r2SCAN+rVV10 run on hexagonal MnBi(10-11)/tetragonal Ba2ZnN2(101) stack (remark: this method failed a lab check: work of separation) finished: work of separation W_sep = 1.89 J/m2
r2SCAN+rVV10 run on Nb(110) on SrF2(111) (fluorite structure) (remark: this method failed a lab check: a work of adhesion's change between two substrates) finished: work of separation W_sep = 0.610 J/m2, adhesion energy W_ad (capped at twice the metal's surface energy) = 0.612 J/m2, Young's contact angle = 139 deg
r2SCAN+rVV10 run on orthorhombic Cs2Se3(010)/tetragonal AlInAs2(001) [zincblende (100)] stack finished: work of separation W_sep = 0.511 J/m2, minimum distance across the interface d_min = 2.75 angstrom, interface dipole potential step ΔV = -2.65 eV
r2SCAN+rVV10 run on Bi(0001) on KTaO3(110) (cubic perovskite structure) (remark: this method failed a lab check: a work of adhesion's change between two substrates) finished: work of separation W_sep = 0.310 J/m2, adhesion energy W_ad (capped at twice the metal's surface energy) = 0.306 J/m2, Young's contact angle = 90.9 deg
r2SCAN+rVV10 run on body-centered tetragonal In(101)/cubic SrTl(111) stack finished: work of separation W_sep = 1.26 J/m2, minimum distance across the interface d_min = 3.06 angstrom, ΔΦ (In relative to SrTl) = 0.407 eV
r2SCAN+rVV10 run on hexagonal NdGa2(10-11)/cubic CdS(110) stack (remark: this method failed a lab check: work of separation) finished: work of separation W_sep = 1.36 J/m2
r2SCAN+rVV10 run on bcc Nb(100)/cubic GeTe(100) stack (remark: this method failed a lab check: work of separation) finished: work of separation W_sep = 3.44 J/m2
r2SCAN+rVV10 run on orthorhombic RuP2(010)/stannite Cu2CdSnTe4(101) stack finished: work of separation W_sep = 1.11 J/m2, minimum distance across the interface d_min = 2.20 angstrom, interface dipole potential step ΔV = 0.237 eV
r2SCAN+rVV10 run on P42/mnm TaO2(100) on Cmc21 Rb2Se3(110) (remark: this method failed a lab check: work of separation) finished: work of separation W_sep = 0.901 J/m2
r2SCAN+rVV10 run on rock-salt KH(100)/tetragonal CuGaSe2(110) stack, coincidence cell 2 finished: work of separation W_sep = 0.590 J/m2, minimum distance across the interface d_min = 1.57 angstrom, interface dipole potential step ΔV = -1.19 eV
r2SCAN+rVV10 run on hexagonal Nd(0001)/hexagonal Pr(0001) stack finished: work of separation W_sep = 1.98 J/m2, minimum distance across the interface d_min = 3.60 angstrom, ΔΦ (Nd relative to Pr) = -0.0148 eV
r2SCAN+rVV10 run on Pm-3m ScAl3(110) on I4/mcm Mo5Si3(110) finished: work of separation W_sep = 3.31 J/m2, minimum distance across the interface d_min = 2.45 angstrom, ΔΦ (ScAl3 relative to Mo5Si3) = -0.480 eV
r2SCAN+rVV10 run on tetragonal RbAlF4(100)/cubic CdTe(110) stack finished: work of separation W_sep = 0.235 J/m2, minimum distance across the interface d_min = 2.41 angstrom, interface dipole potential step ΔV = -0.474 eV
r2SCAN+rVV10 run on I4/mmm TiAl3(001) on I-42d AgInTe2(110) (remark: this method failed a lab check: work of separation) finished: work of separation W_sep = 1.63 J/m2
r2SCAN+rVV10 run on orthorhombic Ba3P4(010)/rhombohedral KErS2(0001) stack, coincidence cell 2 finished: work of separation W_sep = 0.636 J/m2, minimum distance across the interface d_min = 3.01 angstrom, interface dipole potential step ΔV = 2.37 eV
r2SCAN+rVV10 run on Fm-3m NaBr(100) on Fm-3m Xe(100) finished: work of separation W_sep = 0.143 J/m2, minimum distance across the interface d_min = 3.57 angstrom, interface dipole potential step ΔV = 0.302 eV
r2SCAN+rVV10 run on fcc Al(110)/tetragonal CuInS2(110) stack (remark: this method failed a lab check: work of separation) finished: work of separation W_sep = 1.21 J/m2
r2SCAN+rVV10 run on tetragonal TiAl3(112)/cubic HoTl(110) stack, coincidence cell 4 finished: work of separation W_sep = 2.23 J/m2, minimum distance across the interface d_min = 2.81 angstrom, ΔΦ (TiAl3 relative to HoTl) = 0.373 eV
r2SCAN+rVV10 run on tetragonal NbP(103)/tetragonal NbAs(103) stack finished: work of separation W_sep = 2.60 J/m2, minimum distance across the interface d_min = 2.62 angstrom, ΔΦ (NbP relative to NbAs) = 0.0975 eV
r2SCAN+rVV10 run on bcc K(100)/orthorhombic Ni3B(011) stack, coincidence cell 2 finished: work of separation W_sep = 1.39 J/m2, minimum distance across the interface d_min = 2.99 angstrom, ΔΦ (K relative to Ni3B) = -2.63 eV
r2SCAN+rVV10 run on hexagonal TaB2(10-11)/tetragonal HfO2(100) stack (remark: this method failed a lab check: work of separation) finished: work of separation W_sep = 1.68 J/m2
r2SCAN+rVV10 run on tetragonal TiAl(101)/orthorhombic Cd2GeAs4(100) stack (remark: this method failed a lab check: work of separation) finished: work of separation W_sep = 1.83 J/m2
r2SCAN+rVV10 run on hexagonal Cr2AlC(0001)/cubic ZrN(100) stack finished: work of separation W_sep = 2.91 J/m2, minimum distance across the interface d_min = 2.11 angstrom, ΔΦ (Cr2AlC relative to ZrN) = 2.51 eV
r2SCAN+rVV10 run on fcc Th(100)/cubic ThN(100) stack finished: work of separation W_sep = 2.78 J/m2, minimum distance across the interface d_min = 2.54 angstrom, ΔΦ (Th relative to ThN) = 0.764 eV